formula  symmetry  system  theory  remark  result
Au4Zn3In  Pmma  Cd substituting for In, 1 in 4  DFT-PBEsol  doubtful: the k-mesh, or the interpolation on it, may be too coarse  lattice constant a 8.644 angstrom; b 6.866 angstrom; c-axis length 4.389 angstrom
Ca2AgCu3P4  P-4m2  -  TASK  -  589 nm reflectivity 23.41 %; refractive index at a wavelength of 589 nm 1.855; refractive index at a wavelength of 193 nm 1.628; imaginary part of the refractive index at 193 nm 1.772
Sc$_4$SbTe$_3$  Cmmm, #65  arsenic substitutional on antimony (As$_{Sb}$), sublattice concentration 1/4  DFT-r2SCAN  -  lattice constant a 8.325 angstrom; b 11.74 angstrom; c-axis length 4.140 angstrom; ⟨d$_{NN}$⟩ (dopant site, 6-fold coordination) 2.661 angstrom; change in cell volume per atom -1.054 %
Zn$_2$WCu$_{12}$  C2/m, #12  -  DFT-r2SCAN  -  formation enthalpy 0.16 eV per atom
MgVO$_3$  Cmcm, #63  calcium substitutional on magnesium (Ca$_{Mg}$), sublattice concentration 1/6  DFT-HSE06  -  lattice constant a 5.293 angstrom; b 10.28 angstrom; c-axis length 5.234 angstrom; ⟨d$_{NN}$⟩ (dopant site, 5-fold coordination) 2.230 angstrom; change in cell volume per atom 3.050 %
Cs$_4$Sb$_2$O$_5$  Cm, #8  -  DFT (LDA)  -  calculated bandgap energy 2.72 eV
CrWN$_2$  Cm, #8  vanadium substitutional on chromium, sublattice concentration 1/8  DFT-PBEsol  -  lattice constant a 4.913 angstrom; b 2.860 angstrom; c-axis length 5.525 angstrom; ⟨d$_{NN}$⟩ (dopant site, 6-fold coordination) 2.104 angstrom; change in cell volume per atom -0.170 %
In$_2$PSb  P2$_1$/m, #11  (010) face, 5.5-Å-thick slab  BEEF-vdW  -  density of electronic states g(E) within roughly 0.2 eV on either side of the Fermi level 0.541 states/eV per atom
Ca$_3$Ag$_2$Zn  P4/mmm, #123  (101) face, 13.8-Å-thick slab  DFT-PBEsol  -  density of electronic states g(E) within roughly 0.2 eV on either side of the Fermi level 0.656 states/eV per atom
In$_7$AlPAs$_7$  Pmm2, #25  neutral indium monovacancy (V$_{In}$) (site 5 of 7), 32-atom supercell  DFT-PBEsol  -  mean outward displacement of first-shell atoms from the defect site -0.290 angstrom; maximum change in position of a host atom 0.321 angstrom
HfTi$_6$SiC$_4$  P$\bar{6}$m2, #187  silver substitutional on titanium (Ag$_{Ti}$) (site 2 of 3), sublattice concentration 1/24  r2SCAN+SOC  -  density of electronic states g(E) within roughly 0.4 eV on either side of the Fermi level 0.431 states/eV per atom
Zr$_8$N$_2$O$_3$  C2/m, #12  (110) face, 11.0-Å-thick slab  DFT-r2SCAN  -  calculated bandgap energy 0.00 eV